First-principles data

We ran HSE06 hybrid DFT on F on O's site next to a vacancy of Be in wurtzite BeO in P63mc (in its lowest form at each charge) (remark: the spin is unsure; not checked against measurements) and found that its V$_{rel}$ (q = +1, E$_F$ = VBM) is 2.8 Å^3, its Ω$_{rel}$ for q = +1 with E$_F$ at the conduction-band minimum is 10.8 Å^3, its strain derivative of the defect formation energy, dE_f/dε, for biaxial tension in the (001) plane, q = +1, E$_F$ at the VBM is -19 meV/%, its lowest slope of formation energy vs. tensile strain among defect orientations, uniaxial stress along [100], charge +1, Fermi level at the valence band maximum is -17 meV/% and its max. dE_f/dε over orientations (uniaxial stress ∥ [100], tensile ε > 0, q = +1, E$_F$ = E$_{VBM}$) is 13 meV/%. When a nearest-neighbor N$_{O}$–Y$_{Zr}$ pair in zircon-type ZrSiO$_4$ (ground-state configuration in each charge state) is calculated with DD-r2SCAN (remark: the pair may not be bound; not checked against measurements), the V$_{rel}$ (q = -1, E$_F$ = VBM) is 11.0 Å^3 and the Ω$_{rel}$ for q = -1 with E$_F$ at the conduction-band minimum is 6.7 Å^3. When Hf on Si's site next to P on Si's site in α-quartz SiO2 in P3221 (in its lowest form at each charge) is calculated with HSE06 hybrid DFT (remark: not checked against measurements), the V$_{rel}$ (q = +1, E$_F$ = VBM) is 12.8 Å^3, the Ω$_{rel}$ for q = +1 with E$_F$ at the conduction-band minimum is 29.6 Å^3, the strain derivative of the defect formation energy, dE_f/dε, for biaxial tension in the (001) plane, q = +1, E$_F$ at the VBM is -44 meV/%, the lowest slope of formation energy vs. tensile strain among defect orientations, uniaxial stress along [100], charge +1, Fermi level at the valence band maximum is -55 meV/% and the max. dE_f/dε over orientations (uniaxial stress ∥ [100], tensile ε > 0, q = +1, E$_F$ = E$_{VBM}$) is 43 meV/%. When Lu on Hf's site next to Nb on Hf's site in monoclinic HfO2 in P21/c (in its lowest form at each charge) is calculated with r2SCAN meta-GGA (remark: not checked against measurements), the Ω$_{rel}$ at q = 0 is 1.3 Å^3, the formation energy sensitivity to equibiaxial tensile strain in the (001) plane for the defect with charge 0, ∂E$_{form}$/∂ε is -20 meV/% and the strain derivative of the defect formation energy under uniaxial tension along [100], charge state 0 is -6 meV/%. When the Ar$_{i}$ defect in Ni3 Si1 in Pm$\bar{3}$m (competing low-energy geometry, Ar_Si plus the kicked-out Si in an off-lattice position, Ar coordination: 10 Ni + 2 Si, d(Ar–nearest ideal Si site) = 0.53 Å) is calculated with r2SCAN meta-GGA (remark: rough, from a coarse k-mesh), the Ω$_{rel}$ is 31.3 Å^3. When the Hf$_{Fe}$ defect in bcc Fe is calculated with GGA-PBEsol (remark: the same calculation in RPBE missed its lab check), the Ω$_{rel}$ is 9.1 Å^3, the slope of the defect formation energy versus biaxial strain in the (110) plane (tensile positive) is -159 meV/% and the dE_f/dε (uniaxial stress ∥ [100], tensile ε > 0) is -39 meV/%. When a nearest-neighbor S$_{C}$–V$_{C}$ pair in 4H-SiC (ground-state configuration in each charge state) is calculated with r2SCAN meta-GGA (remark: not checked against measurements), the Ω$_{rel}$ at q = 0 is 8.6 Å^3, the formation energy sensitivity to equibiaxial tensile strain in the (001) plane for the defect with charge 0, ∂E$_{form}$/∂ε is -143 meV/%, the lowest slope of formation energy vs. tensile strain among defect orientations, uniaxial stress along [100], charge 0 is -177 meV/% and the strain derivative of the defect formation energy for uniaxial stress along [100] (tensile strain positive), charge state 0, maximum over defect orientations is 53 meV/%. We ran r2SCAN meta-GGA on a nearest-neighbor La$_{Al}$–V$_{O}$ pair in alpha-Al$_2$O$_3$ (ground-state configuration in each charge state) (remark: not checked against measurements) and found that its Ω$_{rel}$ at q = 0 is 14.5 Å^3, its formation energy sensitivity to equibiaxial tensile strain in the (001) plane for the defect with charge 0, ∂E$_{form}$/∂ε is -491 meV/%, its lowest slope of formation energy vs. tensile strain among defect orientations, uniaxial stress along [100], charge 0 is -178 meV/% and its strain derivative of the defect formation energy for uniaxial stress along [100] (tensile strain positive), charge state 0, maximum over defect orientations is -169 meV/%.